- indium selenide (In3Se) (R-3m): r2SCAN+SOC (remark: doubtful: it includes the strain energy of another functional's geometry) relative energy E_rel (reference: Imm2 structure) -29.16 meV/atom